Computed values

Compound, Case, Theory, Remark, Energy of the most strongly bound state found (relative to the separated reactants) [eV], Reaction energy (from the most strongly bound state found to the separated products) [eV]
ZnF₂(110) surface, "ligand transfer F* + SiCl(CH3)3 → Cl* + SiF(CH3)3, which hands Cl to a top Zn atom (originally bonded to 5 F), 1.65 nm² surface cell", HSE06-D3(BJ)//r²SCAN+rVV10, not checked against measurements, -1.79, 1.11